First-principles data

Q: What does DFT (PBEsol) give for the (11$\bar{2}$0) surface plane of sodium tantalum oxide (NaTaO$_{3}$) in #161 (11.0 Å thin film)?
A: The theoretical smallest direct gap is 3.037 eV.
In experiments on bulk NaTaO3 (perovskite, Pnma), the band gap is 4.0 eV (approximate).

Task: estimate the DFT (PBE) result for R8 germanium in #148 (+2.4% biaxial strain in the (0001) plane).
Answer: density of states within about 0.4 eV of the Fermi level 0.201 states/eV per atom

Task: estimate the GFN1-xTB (tight binding) result for Cu6BrCl5 in P31m.
Answer: volume 21.4 Å³/atom

Q: What does DFT-LDA give for the (100) surface of B19 TiPt in Pmma (6.9 Å film) (remark: doubtful: it includes the strain energy of another functional's geometry)?
A: The surface energy is 2.28 J/m2.

Task: estimate the DFT (PBEsol) result for the (11$\bar{2}$0) surface plane of Ga$_{2}$AlAs$_{3}$ in #156 (10.0 Å thin film).
Answer: electron affinity 4.41 eV

Q: What does DFT (PBE) give for the (110) surface of chalcopyrite AgGaS2 in I-42d (8.2 Å film)?
A: The electron affinity is 4.38 eV.

Task: estimate the DFT-LDA result for the (010) surface of PtPdGeSi in P21/m (5.4 Å film).
Answer: density of states within about 0.2 eV of the Fermi level 0.468 states/eV per atom

Q: What does DFT (PBEsol) give for the (100) surface of GeSiO4 in Pmn21 (5.6 Å film)?
A: The mean distance to the nearest neighbour is 1.725 Å, the distance between the film's outermost nuclei is 5.939 Å and the shortest distance between two atoms is 1.680 Å.

Q: What does DFT (PBEsol) give for the (11$\bar{2}$0) surface plane of SnGeSeTe in #160 (6.3 Å thin film)?
A: The surface energy is 0.44 J/m2.

Q: What does DFT (PBE) give for a neutral missing O atom ($\mathrm{v_{O}}$) (site 3 of 6) in GaAlO$_{3}$ in #1 (30-atom simulation cell, with respect to the elemental phases)?
A: The formation energy is 3.59 eV.

Q: What does DFT (PBEsol) give for Al at the Si position ($\mathrm{Al_{Si}}$) (site 1 of 4) in ZrTi$_{3}$Si$_{4}$ in #6 (with 3.12% aluminum)?
A: The density of states within about 0.4 eV of the Fermi level is 0.397 states/eV per atom.

Q: What does PBE+D3(BJ) give for TiSnS4 in C2/m?
A: The formation energy is -0.91 eV/atom.